Within PBEsol, the NaPb(110) surface in P4/mmm (4.8 Å film) is found to have a nearest-neighbor distance averaged over all atoms of 3.243 Å, a z_max − z_min of the slab's atomic positions of 2.853 Å and a minimum atomic pair distance r_min of 3.079 Å.

Within PBEsol, the CoNiGeSi(001) surface in P2_1/m (11.7 Å film) is found to have a surface energy γ of 1.95 J m⁻².

YAl2Ge2 in P-3m1 was studied in revPBE (remark: doubtful: it includes the strain energy of another functional's geometry), where its formation enthalpy equals -0.39 eV atom⁻¹.

the Al2NP(11-20) surface in R3m (6.9 Å film) was studied in rSCAN, where its E_vac − E_CBM equals 3.79 eV.

the TaWMo2(010) surface in Cmm2 (6.8 Å film) was studied in LDA (remark: doubtful: it includes the strain energy of another functional's geometry), where its surface energy γ equals 3.51 J m⁻².

Pb substituting for In (site 1 of 2) in In2Ga2AlP5 in Cm (1 in 6) was studied in PBE (remark: doubtful: it includes the strain energy of another functional's geometry), where its substitution energy E_sub equals 1.69 eV.

A lutetium atom occupying a lanthanum lattice site in La2BiO2 in I4/mmm (10% Lu) was studied in r2SCAN, where its density of electronic states g(E) within roughly 0.4 eV on either side of the Fermi level equals 0.167 states/eV per atom.

the ilmenite-type MgGeO3(10-11) surface in R-3 (8.2 Å film) was studied in r2SCAN, where its ionization potential equals 6.16 eV.

An ultrathin sheet of CdCl2-type NiI2 (3 layers) was studied in PBE+D3(BJ) (remark: not the ground state), where its total magnetic moment per atom equals 0.67 μB per atom.

Within PBE, Ti5CN4 in I4/m is found to have a unit-cell parameter a of 6.748 Å and a unit-cell edge length c of 4.262 Å.

Within PBE, ordered Mg0.5Cd0.5SnO3 in Cm is found to have a me* of 0.23 m_e.

NaH3SeO5 in Cc was studied in LDA (remark: doubtful: it includes the strain energy of another functional's geometry), where its formation enthalpy equals -1.28 eV atom⁻¹.

The (11-20) surface of GdEuO2 in R3m (5.7 Å film) was studied in MACE-MPA-0 (machine-learned potential), where its surface energy γ equals 0.64 J m⁻².

Within rev-vdW-DF2, the tetragonal AgGaS2(110) surface (6.0 Å film) is found to have a calculated Eg (direct) of 2.027 eV. When bulk AgGaS2 (chalcopyrite, I-42d) is measured, the band gap is 2.73 eV (300 K).

Within LDA, Ag substituting for Si in SiO2 in I41/amd (1 in 10) (remark: doubtful: it includes the strain energy of another functional's geometry) is found to have a substitution energy E_sub of 11.88 eV.

Cd4Zn2Te3S3 in C2 was studied in LDA, where its average volume per atom equals 26.5 Å³ per atom.